1. MnAlSi [P4/nmm]: r2SCAN meta-GGA computed direct band gap 1.20 eV
2. PbTlO2Cl [P2_1/m]: HSE06 hybrid DFT computed direct band gap 2.35 eV, crystallographic density Dx 6.65 g/cc, energy above the convex hull of competing phases 28 meV/atom